Simulation summary

r2SCAN run on reduced-density amorphous InGaZnO4 (ρ = 4.75 g cm⁻³), O atom (bonded to 1 In, 1 Ga and 1 Zn; 3.71 Å from the defect) at an O vacancy (charge +2; the missing O was bonded to 2 In and 1 Ga; nearest metals Ga at 1.7 Å, In at 2.5 Å, In at 2.7 Å, Zn at 3.1 Å and In at 3.4 Å) (remark: such values missed their lab check; a learned potential made the glass) finished: quadrupole coupling C_Q of ¹⁷O = 6.16 MHz, field-gradient asymmetry η = 0.65